{"formula": "AlN", "case": "oxygen dopant on a nitrogen site next to a zirconium dopant on an aluminum site, charge 0, spin 1, about Cs symmetry, nucleus: Al with 3 N at 1.88 to 1.93 Å and 1 O at 1.97 Å, 2.76 Å from the atom with the most spin", "xc": "r2SCAN on HSE06 geometries", "remark": "the ground state is unsure", "quadrupole coupling eQVzz/h of ²⁷Al [MHz]": 12.0, "net spin on the atom (in its Voronoi cell) [electrons]": 0.195}